Simulation summary

* FeMnNi2 (Pmmm, #47), +2% biaxial strain in (001), no Poisson relaxation: PBEsol mean nearest-neighbour distance 2.465 Å, shortest Mn nearest-neighbour distance 2.480 Å, longest center-to-vertex distance in the Mn coordination polyhedron 2.538 Å
* Bi2SeTe2, two-dimensional structure: PBEsol mean nearest-neighbour distance 3.001 Å, thickness excluding van der Waals radii 7.368 Å, cell length a 4.267 Å, average nearest-neighbor distance at the 6-coordinate Bi site 3.083 Å
* AlGa2N3 (Immm, #71), +1% axial strain along [001] at fixed cross-section: r2SCAN mean nearest-neighbour distance 2.069 Å, shortest N nearest-neighbour distance 2.055 Å, longest center-to-vertex distance in the N coordination polyhedron 2.134 Å
* orthorhombic perovskite BaO3Ti, +3% biaxial strain in (001), no Poisson relaxation: LDA mean nearest-neighbour distance 2.064 Å, shortest O nearest-neighbour distance 1.854 Å, longest center-to-vertex distance in the O coordination polyhedron 2.179 Å